First-principles data

Within HSE06 on r2SCAN geometries, 3C-SiC (F-43m) with B on 3.7% of the Si sites (1.8×10²¹ cm⁻³) (periodic array of neutral dopants, at the undoped r2SCAN lattice, no spin-orbit coupling) (remark: not checked against measurements) is found to have a ΔEV on doping (host-core aligned) of 0.245 eV, a remaining spectral weight at the top of the valence band of 95 %, a B contribution to the valence band maximum of 2.1 %, a doping-induced conduction band edge shift (aligned at the host cores) of 0.153 eV, a Bloch character retained by the conduction band edge of 99 % and a fraction of the conduction band edge state on boron of 0.6 %.
N2H4/a-InGaZnO4 with 6.9 surface OH groups per nm² (intact molecule, surface coverage 0.86 nm^-2) was studied in rev-vdW-DF2//r2SCAN+rVV10 (remark: not checked against measurements; one small patch, and a learned potential made the glass; the surface is metastable, as it has a lower form), where its E_ads (negative for stable adsorption) equals -1.19 eV.
A gain peak (mostly the bend of NH bonded to two Si) in the infrared difference spectrum (after less before, reacting groups only, field normal to the surface, 20 cm-1 line width) of the step N-H* + SiMe3(NMe2) → N-SiMe3* + HNMe2 on SiO2(101) (α-cristobalite, 4.9 NH2/nm²) (slab model with a cell area of 1.6 nm²) was studied in r2SCAN+rVV10 (remark: not checked against measurements; one of several forms of this termination; the product may have lower forms), where its infrared intensity per cell of a single line as high as the gain peak equals 110 km/mol.
An O atom (bonded to 2 In and 1 Ga; to 3 In and 1 Ga without the defect; 3.64 Å from the defect) at interstitial H (charge -1; as a hydroxyl; nearest metals Ga at 2.5 Å, In at 2.7 Å, Ga at 3.2 Å, In at 3.2 Å and Ga at 3.5 Å) in amorphous InGaZnO_x (In/Ga/Zn molar ratio 2/2/1) was studied in r2SCAN (remark: not checked against measurements; a learned potential made the glass; it may ionize in a larger cell; metals trap two of the electrons, and in HSE06 such forms are almost never as stable as charge +1; includes a lasting rearrangement of the glass; without the cell's charged background, about 0.2 eV higher per unit of positive charge; with the core hole its sign may differ), where its O 1s BE shift (initial state only) vs. mean O BE of the defect-free film equals -0.49 eV and its O 1s binding energy shift in the initial-state approximation, relative to the same atom without the defect equals -0.75 eV.
Within HSE06 + Boltzmann transport with a constant mean free path, Mg2Au [Pnma] (r2SCAN structure, axes b < a < c) (remark: not checked against measurements) is found to have a transverse orbital magnetoresistance Δρ/ρ at Bλ = 100 T nm (averaged over three axes) of 4.1 %, a transverse orbital magnetoresistance Δρ/ρ at Bλ = 1000 T nm (averaged over three axes) of 67 %, an orbital contribution to the longitudinal magnetoresistance at Bλ = 100 T nm, averaged over x, y and z of 2.4 % and an orbital contribution to the longitudinal magnetoresistance at Bλ = 1000 T nm, averaged over x, y and z of 35 %.
Within r2SCAN, Si on Ti's site in amorphous TiN (mean over sites) (remark: not checked against measurements; a learned potential made the glass; sites were chosen for an easy hop of the host's atom) is found to have an attractive interaction energy with a neighbouring Ti vacancy (negative if repulsive) of 0.40 eV, a vacancy exchange barrier with a neighboring Ti vacancy of 0.98 eV and a vacancy-assisted diffusion activation energy measured from the Ti self-diffusion value (difference of migration barriers, less the binding to the vacancy) of -0.76 eV.
Within ωB97M-V/SMD//B3LYP-D4, Ga-P bond breaking by acid hydrolysis (H3O⁺, aqueous) in the Ga(OH)2(H2O)-PH2 cluster model of GaP (1 further explicit water, etchant at 1 mol/L, hydrolysis) (remark: this method missed its lab check; in ωB97M-V/SMD it lies below a neighboring minimum, so is no barrier from that side; includes the metal's uptake of water; the metal may hold too few waters; with so few waters the separated reactants lie too high, so the etchant seems too reactive) is found to have a Gibbs energy at 25 °C of the second transition state, where the gallium–phosphorus bond breaks, referenced to infinitely separated reactants of -10.2 kJ mol⁻¹.
Within r2SCAN+rVV10, 3-atom gold cluster on the (110) surface of tantalum (minimum-energy configuration found, non-reacted with the surface) (remark: this method missed its lab check) is found to have an energy per atom to break the cluster up completely into isolated adatoms on the surface of -0.03 eV, an E_detach (one atom to an isolated adatom) of -0.02 eV, a formation energy per atom with respect to bulk metal of -0.91 eV and an average energy per atom needed to remove all atoms of the cluster from the surface to vacuum as free atoms of 4.73 eV.